Y4ScAlN6 in C2/m by AM05 → formation energy -1.8 eV per atom
SnPb6S3Te4 in Cm by PET-MAD-S 1.6 (machine-learned potential) → formation energy -0.5 eV per atom